Simulation summary

## (331) half-Heusler AgAsMg surface
PBEsol results
surface energy: 0.7 J/m²

## (20-23) Sc2SeSi2 surface (P-6m2)
r2SCAN results
surface energy: 0.8 J/m²

## (0001) Mg3Nb6O11 surface (P-3m1)
r²SCAN+rVV10 results
surface energy: 1.8 J/m²

## (10-13) Cs8O4Rb3 surface (P-3m1)
r²SCAN+rVV10 results
surface energy: 0.1 J/m²

## (10-14) CaPd6Sb6Sr2Ti3 surface (P3m1)
r2SCAN results
surface energy: 0.9 J/m²

## (10-11) AsGe5HgSbSi2 surface (P3m1)
r2SCAN results
remark: may be polar
surface energy: 0.9 J/m²

## (30-31) CoNi3 surface (P63/mmc)
r2SCAN results
surface energy: 2.4 J/m²

## (111) In5O8Sn surface (F-43m)
r²SCAN+rVV10 results
surface energy: 0.5 J/m²

## (105) Ba6Bi3F8Sr surface (P4/mmm)
PBEsol results
surface energy: 0.4 J/m²

## (100) AsLaSSr surface (F-43m)
r2SCAN results
surface energy: 0.5 J/m²

## (001) NSn2Th surface (P4/nmm)
r2SCAN results
surface energy: 0.7 J/m²

## (21-30) Cd3P3Pr surface (P63/mmc)
r2SCAN results
surface energy: 0.7 J/m²

## (011) Be24Mg6S5Se25 surface (Pm)
r²SCAN+rVV10 results
surface energy: 0.8 J/m²

## Sc2NiCu (Fm-3m), (331) surface, no spin
r²SCAN+rVV10 results
surface energy: 1.7 J/m²

## BaAl2Ge2 (I4/mmm), (001) surface
PBEsol results
surface energy: 0.6 J/m²

## Ba3Pd2Cu2 (R-3m), (0001) surface
r²SCAN+rVV10 results
surface energy: 0.3 J/m²

## CuAu-ordered CuAlSe2 (P-4m2), (001) surface
r2SCAN results
surface energy: 0.3 J/m²

## (0001) BiSnTe3 surface (R-3)
r²SCAN+rVV10 results
surface energy: 0.1 J/m²

## Bi4As3Te (Pm), (101) surface
r²SCAN+rVV10 results
surface energy: 0.4 J/m²

## CdHfS3 (R-3), (0001) surface
r2SCAN results
surface energy: 0.2 J/m²

## (100) SbSn4 surface (I41/a)
r2SCAN results
surface energy: 0.3 J/m²

## (101) AsInPd5 surface (P4/mmm)
r2SCAN results
surface energy: 1.4 J/m²

## (151) Cu2In2Pd5 surface (Cmmm)
r2SCAN results
surface energy: 1.4 J/m²

## (001) La2Sr3Te10 surface (I4/mmm)
r²SCAN+rVV10 results
surface energy: 0.3 J/m²